[r²SCAN] In-Ga-O in the amorphous phase (In:Ga at. ratio 2:1), O atom (bonded to 3 In and 1 Ga; 3.71 Å from the defect) at an O vacancy holding one H (charge -1; as H on metal; the missing O was bonded to 2 In and 1 Ga; nearest metals Ga at 1.8 Å, In at 2.0 Å, In at 2.4 Å, In at 3.4 Å and In at 3.5 Å) (remark: such values missed their lab check; a learned potential made the glass; it may ionize in a larger cell; metals trap two of the electrons, and in HSE06 such forms are almost never as stable as charge +1; includes a lasting rearrangement of the glass; the sign means little, as η is near 1): nuclear quadrupole coupling constant C_Q of ¹⁷O = 0.89 MHz, ηQ = 0.90
[r²SCAN] amorphous In-Ga-Zn oxide (In:Ga:Zn = 1:2:1), O atom (neighbours Zn at 1.87 Å (which has 4 O), Ga at 1.90 Å (3 O), In at 2.04 Å (5 O); 3.27 Å from the defect) at an O vacancy (charge 0; the missing O was bonded to 2 Ga and 1 Zn; nearest metals Zn at 1.6 Å, Ga at 1.7 Å, Ga at 2.3 Å, Ga at 2.8 Å and Zn at 3.7 Å) (remark: such values missed their lab check; a learned potential made the glass): nuclear quadrupole coupling constant C_Q of ¹⁷O = 6.11 MHz, ηQ = 0.42
[r²SCAN] amorphous In-Ga-Zn oxide (In:Ga:Zn = 3:2:1), O atom (bonded to 1 In and 2 Ga; 1.73 Å from the defect) at an O vacancy holding one H (charge +1; as H on metal; the missing O was bonded to 1 In and 2 Ga; nearest metals Ga at 1.7 Å, Ga at 2.1 Å, In at 2.5 Å, Ga at 3.0 Å and Zn at 3.6 Å) (remark: such values missed their lab check; a learned potential made the glass): nuclear quadrupole coupling constant C_Q of ¹⁷O = 6.83 MHz, ηQ = 0.39
[r2SCAN with semicore states] Ga-Zn-O in the amorphous phase (Ga:Zn at. ratio 2:1), O atom (bonded to 1 Ga and 3 Zn at 1.87 to 2.10 Å), defect-free, melt-quenched sample 3 (remark: such values missed their lab check; a learned potential made the glass): nuclear quadrupole coupling constant C_Q of ¹⁷O = -3.79 MHz